DFT results

* EuAlF6 (Fm-3m, #225): r2SCAN meta-GGA calculated energy gap 0.89 eV
* CuGaZrTe3 (P21/m): HSE06 hybrid DFT calculated energy gap 0.21 eV
* YHfZn2 (P4/mmm, #123): r2SCAN meta-GGA calculated energy gap 0.00 eV
* Tl2Ca3F8 (C2/m): HSE06 hybrid DFT calculated energy gap 5.82 eV
* La2PtO4 (I4/mmm, #139): HSE06 hybrid DFT calculated energy gap 0.76 eV
* La6Si2AsTe3 (C2/m): r2SCAN+rVV10 calculated energy gap 0.00 eV
* tetragonal SrHfO3: HSE06 hybrid DFT calculated energy gap 5.72 eV; vs experiment: SrHfO3 (cubic perovskite, Pm-3m): band gap 6.1 eV
* Tl2TaCl4F2 (C2/m, #12): HSE06 hybrid DFT calculated energy gap 2.16 eV
* Zn2CrN3 (Cmc2_1, #36): HSE06 hybrid DFT calculated energy gap 1.18 eV
* Cs2TbHoS4 (P-3m1): r2SCAN+rVV10 (remark: 4f levels left out) calculated energy gap 2.48 eV
* KLaHgSe3 (Cmcm, #63): r2SCAN+rVV10 calculated energy gap 1.65 eV
* Rb3VTe3Se (R3m): HSE06 hybrid DFT calculated energy gap 1.50 eV
* Nb6Mo5Ir (Immm, #71): r2SCAN meta-GGA calculated energy gap 0.00 eV
* BaSr7Cu4Co4O24 (Cm, #8): HSE06 hybrid DFT calculated energy gap 0.00 eV
* MoF4 (Fmmm, #69): HSE06 hybrid DFT calculated energy gap 2.02 eV
* Rb2SbCl3F2 (P-1, #2): HSE06 hybrid DFT calculated energy gap 3.74 eV
* Fe8Al2Si (C2/m, #12): r2SCAN meta-GGA calculated energy gap 0.00 eV
* Rb2ZnGeSe4 (I-42m): HSE06 hybrid DFT calculated energy gap 2.66 eV
* C10H8Cl4N2Zn (P-1, #2): HSE06 hybrid DFT calculated energy gap 4.49 eV
* Sr2CrSnO6 (P4/mmm, #123): HSE06 hybrid DFT calculated energy gap 2.39 eV
* AgBSe2 (P2_1, #4): HSE06 hybrid DFT calculated energy gap 1.52 eV
* BaAs3 (P2_1/c, #14): HSE06 hybrid DFT calculated energy gap 1.56 eV
* CsRuRhP2 (I-4m2): HSE06 hybrid DFT calculated energy gap 0.00 eV
* MnFe4Si3 (Amm2, #38): HSE06 hybrid DFT calculated energy gap 0.00 eV
* Hg2SnSiP4 (I-4, #82): HSE06 hybrid DFT calculated energy gap 1.17 eV
* Sc3CoPd (Fmmm): r2SCAN meta-GGA calculated energy gap 0.00 eV
* NaCuCdF6 (P-31c): HSE06 hybrid DFT calculated energy gap 4.00 eV
* Ca3Ni2Cu2As4 (P-3m1): HSE06 hybrid DFT calculated energy gap 0.00 eV
* ZrTi2Pt4Sb4 (I-42m, #121): HSE06 hybrid DFT calculated energy gap 1.56 eV
* PdSnSb (F-43m, #216): r2SCAN meta-GGA calculated energy gap 0.00 eV
* InWO4 (Cmmm, #65): HSE06 hybrid DFT calculated energy gap 1.88 eV
* K2Dy(CO3)(PO4) (P21/m): HSE06 hybrid DFT (remark: 4f levels left out) calculated energy gap 6.23 eV